DFT results

When HfZrGe2O8 in Pmm2 is calculated with GGA-PBEsol, the average volume per atom is 10 A^3/atom. When ordered Mg0.5Cd0.5Te in P-4m2 is calculated with r²SCANh, the theoretical band gap is 2.4 eV.